Simulation summary

otherwise clean Si(001)-2×1, reaction PHC(CH3)3* → PH* + H* + CH2C(CH3)2(g) (β-hydride elimination; the group's β H atom goes to a surface Si atom that is three or more bonds from its site) at the two atoms of one dimer (Si-PHC(CH3)3 and Si-H), 2.36 nm² cell by r2SCAN+rVV10 (remark: the surface rearranged as it relaxed) => length of the new H-Si bond in the product 1.49 Å
amorphous SiO2 with 4.1 OH/nm², reaction CH3O3S* + H2 → MeSO3H + H* at a full inhibitor layer of methanesulfonic acid (bound by MeSO3H + OH* → CH3SO3* + H2O; 3.4 per nm²), A = 1.45 nm² per cell by r2SCAN+rVV10 (remark: one patch of a glass that a learned potential made; the slab has a lower form) => length of the new H-Si bond in the product 1.46 Å
Si(001)-(2×1):Cl with a single Ge atom directly beneath the reaction site, reaction GeH4(g) + Cl* → H* + GeH3Cl(g) (exchange with a surface group; the two bonds swap partners) at a surface Si atom, A = 2.36 nm² per surface cell by r2SCAN+rVV10 => length of the new H-Si bond in the product 1.49 Å